First-principles data

[r²SCAN] a-GaZnO (Ga:Zn = 1:5), O atom (bonded to 2 Ga and 2 Zn; 2.88 Å from the defect) at an O vacancy (charge 0; the missing O was bonded to 1 Ga and 2 Zn; nearest metals Zn at 1.6 Å, Zn at 1.6 Å, Ga at 1.6 Å, Zn at 3.2 Å and Zn at 3.4 Å) (remark: not checked against measurements; a learned potential made the glass; with the core hole its sign may differ): initial-state oxygen 1s core-electron binding energy minus its mean value in the film without defects = 0.06 eV, ΔEB(O 1s, initial state) with respect to the same site in the defect-free cell = 0.02 eV
[r2SCAN+rVV10] a-ZnSnO3, reaction Zn-O + HF → Zn-F + H-O of one molecule with one Zn-O bond, at one 2.07 Å bond picked for a low transition state, with the attacked Zn bonded to 4 O, and the leaving O to 3 Zn and 1 Sn at angles of 97°, 111° and 125° to the bond, in the product (remark: a learned potential made the glass; other bonds change too; the molecule falls apart with no barrier): Bader charge on the attacked Zn atom = 1.34 e, AIM charge on the departing oxygen atom = -1.30 e, AIM charge on the fluorine atom from the reactant molecule = -0.80 e, Bader charge on the transferred H atom = 0.68 e
[PBEsol on r2SCAN+rVV10 geometries] freestanding ZrO2 membrane with (100) faces and 6 cation layers, derived from the antipolar orthorhombic Pbca polymorph, clean surfaces, biaxial strain ε = -3%, indices of the 10.1 × 5.3 × 5.1 Å bulk cell (remark: not checked against measurements; it may have no barrier to the lower form; only metastable): surface energy per unit area (mean of both faces, relative to the equally strained crystal) = 1.8 J/m², E − E_bulk(monoclinic P21/c, unstrained) = 583.6 meV per cation, vacuum-level difference ΔE_vac between the two sides (absolute value) = 0.03 eV
[HSE] monoclinic HfO2 in P21/c, Sr on Hf's site next to interstitial Cu, in its lowest form at each charge (remark: not checked against measurements): relaxation volume in charge state -1 with the Fermi level at the valence band maximum = 16.9 Å^3, trace of the relaxation volume tensor for q = -1, EF at the CBM = 16.9 Å^3, rate of change of the formation energy with equibiaxial tensile strain in (001), charge -1, Fermi level at the top of the valence band = -412 meV/%, dE^f/dε under [100] uniaxial tension, charge state -1, EF = EV = -150 meV/%
[r²SCAN] amorphous In-Ga oxide (In:Ga = 1:1), O atom (bonded to 1 In and 2 Ga; 3.24 Å from the defect) at an O vacancy (charge +2; the missing O was bonded to 1 In and 2 Ga; nearest metals Ga at 2.2 Å, Ga at 2.3 Å, In at 2.5 Å, Ga at 2.8 Å and Ga at 3.6 Å) (remark: not checked against measurements; a learned potential made the glass; without the cell's charged background, about 0.2 eV higher per unit of positive charge; with the core hole its sign may differ): initial-state oxygen 1s core-electron binding energy minus its mean value in the film without defects = 0.51 eV, ΔEB(O 1s, initial state) with respect to the same site in the defect-free cell = 0.28 eV
[HSE06//r2SCAN+rVV10] rearranged form of hydroxylated hexagonal La2O3(0001), with OH, after adsorbing 3.3 HF per nm², removal of one surface atom as H2O(g), 1.20 nm² cell (remark: not checked against measurements; a rebuilt layer, which a real surface needn't reach; an upper bound): E_removal (easiest site found, any ligands from the surface) = 1.25 eV
[rev-vdW-DF2] α-cristobalite SiO2(101) with 4.9 single silanols per nm², band of the skeletal bend at Mo bonded to three N and O (mixed with the Mo-N stretch of N bonded to C and Mo; skeletal bend at C bonded to three C and N; the higher in wavenumber of 2 such; one mode per cell) at the reacting site after the step O-H* + Mo(NtBu)2(NMe2)2 → O-Mo(NtBu)2(NMe2)* + HNMe2, 1.6 nm² cell (remark: not checked against measurements; the product may have lower forms): IR intensity per cell with the field normal to the surface = 5.7 km/mol
[ωB97M-V/SMD//B3LYP-D4] breaking of the Si–N bond in the SiCN model compound Si(CH3)(NH2)2-NHSiH3 by HF combined with HCl under aqueous conditions, explicit solvation by 3 extra waters, 1 molar etchant in preassociated form, associative channel (remark: this method missed its lab check; the change with temperature is unreliable; probably overstates the barrier, as another protonated group would leave first; ωB97M-V's Si-N barriers are far below those from measured etch rates): Gibbs free energy of activation ΔG‡ at 80 °C for the greatest climb from the reactants or any previously reached minimum = 60.0 kJ mol⁻¹, base-10 logarithm of the per-bond Eyring rate in s⁻¹ at 80 °C and a pre-associated etchant concentration of 1 mol L⁻¹ = 4.0
[LAK on r2SCAN geometries] amorphous indium gallium zinc oxide with an atomic ratio of In:Ga:Zn = 3:1:1, In atom (bonded to 5 O; 2.86 Å from the defect) at interstitial H (charge +1; as a hydroxyl; nearest metals Zn at 2.2 Å, In at 2.4 Å, In at 2.6 Å, Ga at 2.6 Å and In at 2.9 Å) (remark: such values missed their lab check, which had only other elements; a learned potential made the glass): C_Q(¹¹⁵In) = 154 MHz
[r2SCAN on HSE06 geometries] 4H-silicon carbide in P6_3mc, hexagonal, B_Si–Mg_Si complex, 4H polytype, charge -2, spin 1/2, on the quasi-cubic site of Si and the quasi-cubic site of Si, about C1 symmetry, nucleus: Si with 4 C at 1.87 to 1.90 Å, 4.36 Å from the atom with the most spin (remark: the isotropic part lacks core polarization): Fermi-contact hyperfine coupling a for silicon-29 = -12.7 MHz, ²⁹Si dipolar hyperfine coupling T (A∥ = a_iso + 2T) = -2.58 MHz
[TASK] a Si dangling bond (backed by three O) with added S near the interface of SiO2 on the polar faces of 4H-SiC, 4.6 Å into the amorphous SiO2 from interface 1, the Si face, (0001), of 4H-SiC against SiO2 (remark: one site in one model; a lower structure may be missing; the same calculation in HSE06 missed its lab check): Fermi level above the 4H-SiC VBM at which charge states 0 and -1 have equal formation energy = 1.32 eV
[HSE06 on r2SCAN geometries] 3C polytype of SiC (F-43m) in which selenium substitutes for 1.56% of the carbon atoms (7.6×10²⁰ dopants per cm³), periodic neutral impurities, r2SCAN lattice of the undoped host, spin-orbit coupling neglected (remark: this method missed its lab check): computed Δ(EC − EV) of the pristine host with the same density n of jellium-compensated electrons = -0.058 eV, electron optical effective mass (undoped host, same electron concentration, jellium background) = 0.357 m_e, bare plasma frequency ωp of the dopant-free host with equally many electrons in jellium = 2.41 eV